First-principles data

CaCdHf2O6 (R-3), partner: Ru(0001)
functional: r2SCAN with HSE06's edges
n-type Schottky barrier height with Ru(0001) (r2SCAN with HSE06 band edges): 3.16 eV
r2SCAN hole SBH in contact with Ru(0001) using band edges from HSE06: 2.10 eV

cubic hafnia (Fm$\bar{3}$m)
functional: r2SCAN with HSE06's edges
n-type Schottky barrier height with Ru(0001) (r2SCAN with HSE06 band edges): 1.85 eV
r2SCAN hole SBH in contact with Ru(0001) using band edges from HSE06: 3.56 eV